First-principles data

Formula & Space group & Case & Theory & Lattice thermal conductivity along c at 150 K by the Boltzmann equation in r2SCAN [W/(m K)] \\
\hline
Na6CdCl8 & Fm-3m & temperature: 150, grain: 20 & r²SCAN & 3.01 \\